{"formula": "initially bare rutile TiO2(110), after replacing 0.9 O per nm² by 2 F each", "case": "reaction O(surface) + 2 HF(g) → 2 F(surface) + H2O(g), 1.15 nm² cell", "xc": "HSE06//r2SCAN+rVV10", "remark": "not checked against measurements; a rebuilt layer, which a real surface needn't reach; sensitive to the slab's thickness", "mean energy change of the reaction on going from zero to this coverage [eV]": -1.82}
{"formula": "surface obtained by adsorbing 10.1 HCl per nm² on the bare (111) face of bixbyite-structured In2O3", "case": "reaction HCl(g) → HCl(surface, split or whole), 1.78 nm² supercell", "xc": "rev-vdW-DF2//r2SCAN+rVV10", "remark": "not checked against measurements; a rebuilt layer, which a real surface needn't reach", "mean energy change of the reaction on going from zero to this coverage [eV]": -1.20, "mean ΔE_rxn from 6.8 nm⁻² up to this coverage [eV]": -0.75}
{"formula": "H-terminated Si(111) surface, one H atop each top Si atom, after Cl substitution of 5.2 H nm⁻²", "case": "reaction H(surface) + 1/2 Cl2(g) → Cl(surface) + 1/2 H2(g), 1.15 nm² supercell", "xc": "rev-vdW-DF2//r2SCAN+rVV10", "remark": "r2SCAN+rVV10 missed its lab check on metals", "mean energy change of the reaction on going from zero to this coverage [eV]": -1.70}
{"formula": "initially bare Ir(111), after adsorbing 3.9 Br per nm²", "case": "reaction Br(g) → Br(surface), 0.76 nm² cell", "xc": "r2SCAN+rVV10", "remark": "this method missed its lab check", "mean energy change of the reaction on going from zero to this coverage [eV]": -3.19}
{"formula": "initially bare Mo(100), after adsorbing 10.1 N per nm²", "case": "reaction N(g) → N(surface), 0.79 nm² cell", "xc": "RPBE//r2SCAN+rVV10", "remark": "r2SCAN+rVV10 missed its lab check; a rebuilt layer, which a real surface needn't reach; r2SCAN+rVV10's magnetism here may be an artefact", "mean energy change of the reaction on going from zero to this coverage [eV]": -6.59}
{"formula": "clean Ru(10-10) surface after uptake of 2.2 O atoms/nm²", "case": "reaction O(g) → O(surface), 0.92 nm² supercell", "xc": "rev-vdW-DF2//r2SCAN+rVV10", "remark": "r2SCAN+rVV10 missed its lab check; r2SCAN+rVV10's magnetism here may be an artefact", "mean energy change of the reaction on going from zero to this coverage [eV]": -5.97}
{"formula": "O-substituted β-Si3N4(10-10) (initially bare, 2 N → 3 O per site, 0.8 sites/nm²)", "case": "reaction 2 N(surface) + 3 H2O(g) → 3 O(surface) + 2 NH3(g), 1.32 nm² supercell", "xc": "RPBE//r2SCAN+rVV10", "remark": "not checked against measurements; a rebuilt layer, which a real surface needn't reach", "mean energy change of the reaction on going from zero to this coverage [eV]": -6.52}
{"formula": "AlN(10-10), with one OH on each top Al and one H on each top N, after replacing 1.1 OH per nm² by F", "case": "reaction OH(surface) + 1/2 F2(g) → F(surface) + 1/2 O2(g) + 1/2 H2(g), 0.93 nm² supercell", "xc": "rev-vdW-DF2//r2SCAN+rVV10", "remark": "not checked against measurements; the starting surface has a lower form", "mean energy change of the reaction on going from zero to this coverage [eV]": -0.69}
{"formula": "a-HfO2 (initially 6.7 OH/nm²) with 6.7 OH/nm² replaced by Br", "case": "reaction OH(surface) + HBr(g) → Br(surface) + H2O(g), 1.20 nm² supercell", "xc": "rev-vdW-DF2//r2SCAN+rVV10", "remark": "not checked against measurements; a rebuilt layer, which a real surface needn't reach; one patch of a glass that a learned potential made", "mean energy change of the reaction on going from zero to this coverage [eV]": -0.08, "mean ΔE_rxn from 5.0 nm⁻² up to this coverage [eV]": 0.37}
{"formula": "clean Pt(111) surface after uptake of 5.0 O atoms/nm²", "case": "reaction 1/2 O2(g) → O(surface), 0.80 nm² supercell", "xc": "RPBE//r2SCAN+rVV10", "remark": "r2SCAN+rVV10 missed its lab check; r2SCAN+rVV10's magnetism here may be an artefact", "mean energy change of the reaction on going from zero to this coverage [eV]": -0.63, "mean ΔE_rxn from 3.7 nm⁻² up to this coverage [eV]": -0.10}
{"formula": "F-substituted, initially bare wurtzite ZnO(10-10) (3.0 O nm⁻² removed, 2 F added per O removed)", "case": "reaction O(surface) + F2(g) → 2 F(surface) + 1/2 O2(g), 1.34 nm² supercell", "xc": "r2SCAN+rVV10", "remark": "not checked against measurements", "mean energy change of the reaction on going from zero to this coverage [eV]": -4.85}
{"formula": "initially bare CoSi2(111), ending in a Si-Co-Si trilayer, after adsorbing 8.2 F per nm²", "case": "reaction F(g) → F(surface), 1.10 nm² supercell", "xc": "RPBE//r2SCAN+rVV10", "remark": "not checked against measurements", "mean energy change of the reaction on going from zero to this coverage [eV]": -4.82}
{"formula": "clean Cu(111) surface after uptake of 13.7 S atoms/nm²", "case": "reaction S(g) → S(surface), 0.66 nm² supercell", "xc": "RPBE//r2SCAN+rVV10", "remark": "r2SCAN+rVV10 missed its lab check; a rebuilt layer, which a real surface needn't reach", "mean energy change of the reaction on going from zero to this coverage [eV]": -3.36}
{"formula": "rearranged form of amorphous SiO2 with OH, after adsorbing 1.4 HF per nm²", "case": "reaction HF(g) → HF(surface, split or whole), 1.45 nm² cell", "xc": "HSE06//r2SCAN+rVV10", "remark": "not checked against measurements; a rebuilt layer, which a real surface needn't reach; one patch of a glass that a learned potential made", "mean energy change of the reaction on going from zero to this coverage [eV]": -0.89, "mean ΔE_rxn from 0.7 nm⁻² up to this coverage [eV]": -0.71}
{"formula": "originally bare (0001) face of alpha-Al2O3 with 2.9 oxygen atoms removed per square nanometer and 2 F put in place of each", "case": "reaction O(surface) + F2(g) → 2 F(surface) + 1/2 O2(g), 1.37 nm² supercell", "xc": "RPBE//r2SCAN+rVV10", "remark": "not checked against measurements", "mean energy change of the reaction on going from zero to this coverage [eV]": -5.62}
{"formula": "monolayer MoS2, after adsorbing 11.5 O per nm²", "case": "reaction O(g) → O(surface), 1.40 nm² cell", "xc": "rev-vdW-DF2//r2SCAN+rVV10", "remark": "not checked against measurements; a rebuilt layer, which a real surface needn't reach", "mean energy change of the reaction on going from zero to this coverage [eV]": -4.29}